Calculated properties

According to r2SCAN meta-GGA, tetragonal Ag2Ni (I4/mmm) has a density of 10.21 g/cm³, a mean distance to the nearest neighbour of 2.657 Å, a lattice constant a of 2.805 Å, a lattice constant c of 11.35 Å and a mean distance from the Ag site to its 12 nearest neighbours of 2.793 Å. At the rMS-RPBEl level, TiGe2 (I4/mmm) (on the lattice of MoGe2) shows a density of states within about 0.2 eV of the Fermi level of 0.837 states/eV per atom and a mean Fermi velocity of 4.517 10⁵ m/s.